{"formula": "CeMg2Si2", "sg": "No. 123", "xc": "r2SCAN meta-GGA", "magnetic moment [μB/atom]": 0.00}
{"formula": "SrFeOS", "sg": "No. 24", "xc": "r2SCAN meta-GGA", "magnetic moment [μB/atom]": 0.00}
{"formula": "Ni4TeO8", "sg": "No. 12", "xc": "r2SCAN meta-GGA", "magnetic moment [μB/atom]": 0.15}
{"formula": "tin thiohypodiphosphate", "sg": "No. 148", "xc": "r²SCAN+rVV10", "magnetic moment [μB/atom]": 0.00}